Simulation summary

crystal & space group & theory & N$_{v}$*K* (holes, G_0W_0) & G₀W₀ quasiparticle hole mass in the direction of smallest mass [m0] & maximum directional hole effective mass (G₀W₀) [m0] & assured G₀W₀ valence-band complexity factor & assured hole DOS mass m$_{dh}$ from single-shot GW [m0] \\
\hline
wurtzite BP & P63mc & G0W0 from r2SCAN & 1.2 & 0.41 & 0.59 & 1.2 & 0.51 \\
GeSiO4 & I-4 & G0W0 from r2SCAN & 2.1 & 9.68 & 10.04 & 2.1 & 9.74 \\
Se$_{6}$Si$_{2}$SnZr & Pc & G0W0 from r2SCAN & 1.2 & 0.57 & 2.23 & 1.2 & 1.01 \\
Ga4SbAs3 & P-43m & G0W0 from r2SCAN & 1.9 & 0.34 & 0.34 & 1.9 & 0.52 \\
8H-SiC & P63mc & G0W0 from r2SCAN & 1.8 & 1.10 & 1.42 & 1.8 & 1.76 \\
ilmenite-type lithium metaarsenate & - & G0W0 from r2SCAN & 5.8 & 2.80 & 6.44 & 5.8 & 12.30 \\
hafnia & P4$_{2}$/nmc & G0W0 from r2SCAN & 6.1 & 1.65 & 1.93 & 2.8 & 2.82 \\
SnO2 & Pbcn & G0W0 from r2SCAN & 2.8 & 1.13 & 8.47 & 2.7 & 4.54 \\
MgZnSc3SbS8 & Pmm2 & G0W0 from r2SCAN & 4.3 & 0.62 & 15.7 & 4.3 & 2.49 \\
Ra2ZrO4 & I4/mmm & G0W0 from r2SCAN & 5.2 & 0.91 & 2.11 & 1.4 & 1.76 \\
BiMgCdAlTe2 & Imm2 & G0W0 from r2SCAN & 3.4 & 0.20 & 3.44 & 1.5 & 0.39 \\
PRuTa & F$\bar{4}$3m & G0W0 from r2SCAN & 4.2 & 0.72 & 0.72 & 4.2 & 1.89 \\
spinel cadmium thioaluminate & - & G0W0 from r2SCAN & 13.1 & 0.92 & 0.92 & 7.6 & 3.87 \\
spinel magnesium thioaluminate & - & G0W0 from r2SCAN & 20.6 & 0.96 & 0.96 & 20.6 & 6.47 \\